First-principles data

compound & symmetry & system & method & result \\
\hline
GdCo3B2 & P6/mmm & - & r2SCAN & N(E) within ~0.4 eV of E_F 0.419 states/eV per atom; spin polarization near the Fermi level -15.00 %; highest spin magnetic moment among all atomic sites 6.769 μ_B \\
(11-20)-oriented Ge3Si2Sn surface & P3m1, #156 & 4.1 Å film with H-terminated surfaces & PBE & γ (relative to bulk and molecular H2) 0.223 J m⁻² \\